tetragonal Cd<sub>4</sub>In<sub>4</sub>IrLi<sub>3</sub>Pd<sub>4</sub> (space group P4/mmm, no. 123) by r2SCAN+rVV10 → volume per atom 16.9 Å^3/atom